{"formula": "Hf3AlC2 MAX phase", "sg": "P63/mmc", "case": "(0001) surface", "xc": "r²SCAN", "surface energy [J/m^2]": 2.09}
{"formula": "BaAl2Sb2O7", "sg": "R32", "xc": "r2SCAN+rVV10", "bulk modulus B_0 [GPa]": 64}